When a Ru_Ir center in Ti2IrAl3 [P63/mmc, no. 194] (1 out of 6) is calculated with DFT-PBEsol, the D(E) averaged from about 0.4 eV below to about 0.4 eV above EF is 0.930 states/eV per atom, the spin polarisation of the electronic states near the Fermi level is 1.17 %, the cell spin magnetic moment is 6.29 Bohr magnetons and the maximum site-projected spin moment is 0.424 Bohr magnetons.

When an O_i (q = 0) center in ScHf6N8 [Fm-3m, no. 225] (30-site supercell, all Δμ = 0 relative to the elemental phases) is calculated with rev-vdW-DF2 (remark: doubtful: it includes the strain energy of another functional's geometry), the E_form is 0.59 eV.

When Y2O2Se [I4/mmm] is calculated with SG4, the atomic volume is 17.1 Å^3/atom.

We ran DFT-r2SCAN on vanadium replacing Ta in TaNb2Mo3 [Cmm2, no. 35] (1 out of 4) and found that its unit-cell parameter a is 3.193 Å, its length of lattice vector b is 4.584 Å, its c lattice constant is 13.54 Å, its mean dopant-site bond length (CN = 8) is 2.751 Å and its ΔV_atom/V_atom is -1.123 %.

When a V_Ir (q = 0) center in CaMg4Ir [Pmma, no. 51] (24-site supercell, all Δμ = 0 relative to the elemental phases) is calculated with DFT-PBEsol, the E_form is 1.49 eV.

We ran MACE-MPA-0 (machine-learned potential) on Rb2TlBr3 (010) [Immm, no. 71] (t_film = 10.1 Å) and found that its E_surf is 0.09 J/m^2.

We ran DFT-PBEsol on a Sb_Nb center in Ba2LaNbO6 [C2/m, no. 12] (1 out of 4) and found that its energy of substitution is 4.09 eV.

We ran DFT-r2SCAN on SrFe2O6 [P-31m] (remark: not the ground state) and found that its vt (polycrystal) is 3.372 km/s and its elastic Debye temperature θD is 484.9 K.